Computed values

With r²SCAN, we obtain for V2ReTc in Fm-3m a theoretical density of 11.70 g/cm³, an energy above the lowest-energy combination of other phases of 2 meV per atom, an E<sub>coh</sub> per atom of 6.23 eV/atom and a N(E<sub>F</sub>) of 0.40 per eV per atom.
Calculations on PdPb in P63/mmc with r²SCAN yield a theoretical density of 11.83 g/cm³, an energy above the lowest-energy combination of other phases of -14 meV per atom, an E<sub>coh</sub> per atom of 3.75 eV/atom and a N(E<sub>F</sub>) of 0.51 per eV per atom.
With r²SCAN, we obtain for Ga2S3 in Imm2 a theoretical density of 3.56 g/cm³, an energy above the lowest-energy combination of other phases of -29 meV per atom and an E<sub>coh</sub> per atom of 3.72 eV/atom. Measurements on Ga2S3 (Cc) find a cohesive energy of 3.92 eV per atom (heats of formation). Measurements on Ga2S3 (β) find a density of 3.63 g/cm³ (300 K).
Calculations on CsReO<sub>4</sub> in Pnma with r2SCAN+rVV10 yield a theoretical density of 5.48 g/cm³, an energy above the lowest-energy combination of other phases of -196 meV per atom and an E<sub>coh</sub> per atom of 5.43 eV/atom. In experiments on it, the density is 4.99 g/cm³ (orthorhombic H0_4).
With r2SCAN+rVV10, we obtain for InOF in Pmn2<sub>1</sub> a theoretical density of 6.15 g/cm³, an energy above the lowest-energy combination of other phases of 84 meV per atom and an E<sub>coh</sub> per atom of 4.40 eV/atom. Experimentally, InOF (Fddd) has a density of 6.6 g/cm³.
Calculations on GaSiAs in P3m1 with r²SCAN yield a theoretical density of 4.38 g/cm³ and an E<sub>coh</sub> per atom of 3.71 eV/atom.
Calculations on Ni<sub>3</sub>Si<sub>7</sub>P<sub>10</sub> in C222 with r²SCAN yield a theoretical density of 3.28 g/cm³, an energy above the lowest-energy combination of other phases of 28 meV per atom, an E<sub>coh</sub> per atom of 4.31 eV/atom and a N(E<sub>F</sub>) of 0.10 per eV per atom.
Calculations on BiInSe<sub>3</sub> in R3m with r²SCAN yield a theoretical density of 6.57 g/cm³, an energy above the lowest-energy combination of other phases of 14 meV per atom and an E<sub>coh</sub> per atom of 3.00 eV/atom.
Calculations on RuH<sub>3</sub> in Pm-3m with r²SCAN yield a theoretical density of 7.84 g/cm³, an energy above the lowest-energy combination of other phases of 309 meV per atom, an E<sub>coh</sub> per atom of 3.02 eV/atom and a N(E<sub>F</sub>) of 0.34 per eV per atom.
With r2SCAN+rVV10, we obtain for SrTa<sub>2</sub>O<sub>2</sub>Cl<sub>8</sub> in P4/nnc a theoretical density of 3.86 g/cm³, an energy above the lowest-energy combination of other phases of 43 meV per atom and an E<sub>coh</sub> per atom of 4.91 eV/atom.
Calculations on Rb<sub>2</sub>VO<sub>3</sub>F in Cm with r²SCAN yield a theoretical density of 4.08 g/cm³, an energy above the lowest-energy combination of other phases of 77 meV per atom and an E<sub>coh</sub> per atom of 4.78 eV/atom.
With rev-vdW-DF2, we obtain for BaNb2O6 in P-31m a theoretical density of 4.97 g/cm³. Experiment gives BaNb2O6 (orthorhombic) a density of 5.44 g/cm³ (298 K).
With r²SCAN, we obtain for CuAu<sub>2</sub>Zn in Fm-3m a theoretical density of 14.46 g/cm³, an energy above the lowest-energy combination of other phases of -7 meV per atom, an E<sub>coh</sub> per atom of 3.21 eV/atom and a N(E<sub>F</sub>) of 0.26 per eV per atom.
With r²SCAN, we obtain for Cs<sub>2</sub>ClF<sub>3</sub> in I4mm a theoretical density of 3.66 g/cm³, an energy above the lowest-energy combination of other phases of 56 meV per atom and an E<sub>coh</sub> per atom of 3.02 eV/atom.
Calculations on Mg2Ru2Ge in P4/mbm with PBEsol yield a theoretical density of 6.53 g/cm³ and a N(E<sub>F</sub>) of 0.90 per eV per atom.
With r2SCAN+rVV10, we obtain for LaBiO<sub>2</sub>Se in Cmcm a theoretical density of 7.95 g/cm³, an energy above the lowest-energy combination of other phases of -25 meV per atom and an E<sub>coh</sub> per atom of 5.33 eV/atom.